DFT-HSE06 run on Pt3Zn2 (space group P4/mmm) (remark: doubtful: it includes the strain energy of another functional's geometry) finished: E_f = -0.58 eV per atom
DFT-PBEsol run on orthorhombic Sc2GaTe (space group Cmcm) finished: E_f = -0.95 eV per atom
TPSS run on rhombohedral In4Al2P3As3 (space group R3) (remark: doubtful: it includes the strain energy of another functional's geometry) finished: E_f = -0.29 eV per atom
BEEF-vdW run on orthorhombic Ir4Ag2Rh (space group Cmcm) (remark: doubtful: it includes the strain energy of another functional's geometry) finished: E_f = 0.28 eV per atom
DFT-HSE06 run on orthorhombic Ni4Al (space group Imma) (remark: doubtful: it includes the strain energy of another functional's geometry) finished: E_f = -0.29 eV per atom
DFT (LDA) run on monoclinic In4Ga2Te3Se3 (space group Cm), sheet, layer number N = 1 (remark: doubtful: it includes the strain energy of another functional's geometry) finished: E_f = -0.33 eV per atom
PET-OMAD-S (machine-learned potential) run on hexagonal K2NaBi (space group P63/mmc) finished: E_f = -0.41 eV per atom
DFT (LDA) run on tetragonal Ti4Pd4Zn (space group I4/mmm) (remark: doubtful: it includes the strain energy of another functional's geometry) finished: E_f = -0.48 eV per atom